Calculated properties

According to r²SCAN, Al₆C₃N₂ (R-3m) has a net magnetization of 0.00 Bohr magnetons per atom. According to r²SCAN, Lu₃O₁₂Sb₅ (I-43m) has an enthalpy of formation of -2.38 eV atom⁻¹.